Crystal  System  Theory  Remark  Final-state energy with products adsorbed, relative to reactants at infinite separation [eV]
a-HfO$_2$ (6.7 OH/nm²)  reaction O-[C6H11]* + MoO2Cl2 → O-MoOCl2(O[C6H11])* at a full inhibitor layer of 3-hexyne (bound by hexyne + H* → C6H11*; 2.5 per nm²), less one molecule per cell,, 1.19 nm² supercell  r2SCAN+rVV10  not checked against measurements; one patch of a glass that a learned potential made  -0.72